## amorphous Hf2Si2O5N2, reaction Hf-O + H2 → Hf-H + H-O of one molecule with one Hf-O bond, at one 2.21 Å bond picked for a low transition state, with the attacked Hf bonded to 6 O, and the leaving O to 3 Hf at angles of 99° and 137° to the bond
r2SCAN+rVV10 results
remark: a learned potential made the glass
ZPE correction to the energy of the reactant complex (relative to the isolated molecule and pristine glass): 0.11 eV